DFT (r2SCAN) predicts that the (0001) surface of hcp Ru in P63/mmc (6.4 Å film) has a vacuum work function of 4.96 eV. As measured, the (0001) surface of Ru (P63/mmc) has a work function of 5.52 eV (single crystal, (0001) face, photoemission).
GFN1-xTB (tight binding) predicts that a neutral O_i center in Si-II (32-atom supercell) (remark: doubtful: the k-mesh, or the interpolation on it, may be too coarse) has an electronic density of states near the Fermi level (within about 0.4 eV) of 0.508 states/eV per atom.